Computed values

Q: What does DFT-r2SCAN give for V6SiC3 in #11?
A: The formation energy is -0.55 eV/atom.

Task: estimate the DFT-r2SCAN result for BiZr3O in #63.
Answer: bulk modulus B 120 GPa

Task: estimate the HSE06 with spin-orbit coupling where it matters, averaged at 300 K, over all directions result for BiAl2As in #115.
Answer: average effective mass of holes with the HSE06 hybrid functional 0.15 mₑ

Q: What does r2SCAN+rVV10 give for the (11-20) surface of CdAl4Sb4S in R3m?
A: The semilocal EA is 4.07 eV and the semilocal IP is 5.05 eV.

Q: What does r2SCAN+rVV10 give for a (321) slab of CsCl-type TlI?
A: The specific surface energy is 0.26 J m⁻².

Q: What does DFT-r2SCAN give for a (10-12) slab of WN2 in #181 (remark: may be polar)?
A: The specific surface energy is 1.45 J m⁻².

Q: What does the study of a defect (r2SCAN, against HSE06's band edges) give for Mg on the In site (Mg_In) in wurtzite InP?
A: The defect formation energy at mid-gap under the most favorable growth conditions is 0.47 eV.

Task: estimate the r2SCAN+U ΔSCF, scaled to measurement result for Ni2In-type CaF2 (remark: in a strongly distorted host).
Answer: estimated E_abs (Ce³⁺, lowest 4f→5d) 5.05 eV

Task: estimate the DFT-r2SCAN result for the (0001) surface of BaHf(BO3)2 in R-3c.
Answer: specific surface energy 0.73 J m⁻²

Task: estimate the DFT-r2SCAN result for a neutral N vacancy in InZr3N2 in P63/mmc (N-rich).
Answer: energy of formation 3.74 eV

Q: What does r2SCAN+rVV10 give for MgHg3S4 in P-43m?
A: The ρ is 6.32 g cm⁻³, the formation energy with respect to competing phases is 54 meV/atom and the cohesive energy (E_coh) is 2.60 eV/atom.

Q: What does r2SCAN, against HSE06's band edges give for Ga on the Sn site (Ga_Sn) in ordered Sn0.75Ge0.25O2 in #71?
A: The distance of the deepest charge transition level from the closer band edge is 0.93 eV and the acceptor transition level of the dopant relative to the valence-band maximum is 0.93 eV.

Q: What does DFT-r2SCAN give for Zn2AgCu in #123?
A: The formation energy is -0.07 eV/atom.

Task: estimate the DFT-HSE06 result for Sr6HfO8 in Fm-3m.
Answer: formation energy -2.98 eV/atom

Task: estimate the DFT-r2SCAN result for LuNi2Si2 in I4/mmm.
Answer: volume 14.2 Å³ per atom

Task: estimate the DFT-r2SCAN result for Cd2Au4Ca in #139.
Answer: formation energy -0.49 eV/atom

Q: What does derived from HSE06, and from the study of self-trapping (r2SCAN+rVV10, with the carrier's self-interaction removed), with any spin-orbit correction give for CuLi3O3 in #136?
A: The computed band gap (including any spin-orbit correction) minus the self-trapped hole level depth is 1.88 eV.

Q: What does r2SCAN+U+rVV10 give for MoCa6O8 in #225?
A: The ρ is 3.66 g cm⁻³ and the formation energy with respect to competing phases is 18 meV/atom.

Task: estimate the a learned potential, on slabs that it relaxed and DFT didn't result for Zn3Te2Se in #9.
Answer: area-weighted surface energy of the Wulff shape (MLIP-relaxed slabs, no DFT relaxation) 0.47 J m⁻², area fraction of the dominant facet family in the Wulff shape (MLIP-relaxed slabs, no DFT relaxation) 33 %, equilibrium morphology flatness from MLFF-optimised slabs without DFT re-optimisation 1.002, elongation of the Wulff polyhedron based on surface slabs relaxed by a machine-learned force field instead of DFT 1.01 and equilibrium morphology sphericity (slabs optimised by ML potential, not by DFT) 0.90

Task: estimate the r2SCAN+U result for CrFeTeO6 in #102.
Answer: ρ 5.76 g cm⁻³ and formation energy with respect to competing phases 2 meV/atom

Q: What does DFT-r2SCAN give for InLuO3 in #73?
A: The magnetization M is 0.00 μB/atom.

Q: What does rev-vdW-DF2 give for Ni2MnTe3 in P63/mmc?
A: The largest atom-resolved magnetic moment is 3.58 Bohr magnetons, the μ0M is 0.00 T, the abs((N_↑ − N_↓)/(N_↑ + N_↓)) at EF is 0.00 % and the E(lowest non-FM order) − E(FM) is -15 meV per magnetic atom.

Task: estimate the DFT (LDA) result for a (221) slab of Y8C3O2 in #12.
Answer: specific surface energy 1.10 J m⁻²

Q: What does DFT-r2SCAN give for Sn16Cu47Co in #8?
A: The formation energy is 0.04 eV/atom.

Task: estimate the DFT-PBEsol result for NbSi in #63.
Answer: computed bandgap energy 0.00 eV

Task: estimate the DFT-r2SCAN result for InCo2Y2 in #127.
Answer: formation energy -0.25 eV/atom

Task: estimate the DFT-HSE06 result for half-Heusler ScNiBi in F-43m.
Answer: computed min. direct gap 1.30 eV and computed band gap with SOC 0.19 eV

Q: What does DFT-r2SCAN give for Ni3GeS in Pmc21?
A: The shear modulus μ is 42 GPa and the elastic modulus is 113 GPa.

Q: What does DFT (LDA) give for Pt5Ge in #12?
A: The magnetization M is 0.00 μB/atom.

Task: estimate the DFT-r2SCAN result for ThSrN2 in #166.
Answer: ρ 7.89 g cm⁻³, formation energy with respect to competing phases -177 meV/atom and cohesive energy (E_coh) 5.86 eV/atom

Task: estimate the DFT-r2SCAN result for a (10-10) slab of Ga3Pd2Ce in #191.
Answer: specific surface energy 1.15 J m⁻²

Q: What does r2SCAN+rVV10 give for CuC2H4SI in P4/n?
A: The shear modulus μ is 9 GPa and the elastic modulus is 23 GPa.